Simulation summary

At the r2SCAN+U level, FeP3O9 (P-1) shows a mean Bader basin volume (Fe) of 7.7 Å³, a mean Bader basin volume (P) of 2.8 Å³ and a mean Bader basin volume (O) of 15.6 Å³.
At the r2SCAN+rVV10 level, Cs2MgSnS4 (I-4) shows a mean Bader basin volume (Cs) of 37.7 Å³, a mean Bader basin volume (Mg) of 6.6 Å³, a mean Bader basin volume (Sn) of 18.8 Å³ and a mean Bader basin volume (S) of 36.8 Å³.
At the r2SCAN level, silicon(IV) oxide (I-42d) shows a mean Bader basin volume (Si) of 2.7 Å³ and a mean Bader basin volume (O) of 18.9 Å³.
According to r2SCAN, BaPdTeO6 (P312) has a mean Bader basin volume (Ba) of 26.0 Å³, a mean Bader basin volume (Pd) of 11.2 Å³, a mean Bader basin volume (Te) of 8.8 Å³ and a mean Bader basin volume (O) of 15.2 Å³.
At the r2SCAN level, LaZnGa2 (Pnma) shows a mean Bader basin volume (La) of 23.5 Å³, a mean Bader basin volume (Zn) of 18.2 Å³ and a mean Bader basin volume (Ga) of 21.7 Å³.
At the r2SCAN+rVV10 level, C6H14N4O6 (P21/c) shows a mean Bader basin volume (C) of 5.6 Å³, a mean Bader basin volume (H) of 4.0 Å³, a mean Bader basin volume (O) of 15.5 Å³ and a mean Bader basin volume (N) of 15.4 Å³.
According to r2SCAN+rVV10, FrSc5Te8 (C2/m) has a mean Bader basin volume (Fr) of 42.7 Å³, a mean Bader basin volume (Sc) of 11.8 Å³ and a mean Bader basin volume (Te) of 43.1 Å³.
At the r2SCAN level, Pd3Ag2Au4 (C2/m) shows a mean Bader basin volume (Pd) of 15.7 Å³, a mean Bader basin volume (Ag) of 15.0 Å³ and a mean Bader basin volume (Au) of 17.9 Å³.
At the r2SCAN level, TaNbCrFe (F-43m) shows a mean Bader basin volume (Ta) of 15.5 Å³, a mean Bader basin volume (Nb) of 14.4 Å³, a mean Bader basin volume (Cr) of 13.3 Å³ and a mean Bader basin volume (Fe) of 14.4 Å³.
At the r2SCAN level, K2AgCu3F12 (Cm) shows a mean Bader basin volume (K) of 22.3 Å³, a mean Bader basin volume (Ag) of 15.1 Å³, a mean Bader basin volume (Cu) of 7.3 Å³ and a mean Bader basin volume (F) of 14.3 Å³.
At the r2SCAN+U level, BaSrInWO6 (C2/c) shows a mean Bader basin volume (Ba) of 21.4 Å³, a mean Bader basin volume (Sr) of 16.7 Å³, a mean Bader basin volume (In) of 11.0 Å³, a mean Bader basin volume (W) of 9.5 Å³ and a mean Bader basin volume (O) of 13.2 Å³.
At the r2SCAN level, Ba8W3Re2O24 (R-3m) shows a mean Bader basin volume (Ba) of 22.3 Å³, a mean Bader basin volume (W) of 9.1 Å³, a mean Bader basin volume (Re) of 8.7 Å³ and a mean Bader basin volume (O) of 13.4 Å³.